First-principles data

r²SCAN run on Sc2Mn12Si7 (P-6, #174) finished: bulk modulus K = 88 GPa